{"compound": "bare β-Si3N4(0001)", "system": "reaction AlMe2* → AlMe* + Me* (further dissociation; following AlMe3 → AlMe2* + Me*; the grafted Al is bonded to three N and one Si of the surface), 1.50 nm² surface cell", "method": "r²SCAN+rVV10", "remark": "a ligand had already left the adsorbed group, unlike in the equation; the starting fragment isn't quite the equation's; so low a frequency is only rough", "lower limit of the transition-state imaginary vibrational frequency [cm⁻¹]": 176}
{"compound": "α-cristobalite SiO2(101) surface with 4.9 single silanol groups/nm²", "system": "reaction O-SiH3* + iPrOH → O-SiH2(OiPr)* + H2 (co-reactant's ligand exchange; following O-H* + SiH3(NiPr2) → O-SiH3* + HNiPr2; the grafted Si is bonded to one O of the surface), 1.63 nm² surface cell", "method": "r²SCAN+rVV10", "lower limit of the transition-state imaginary vibrational frequency [cm⁻¹]": 899}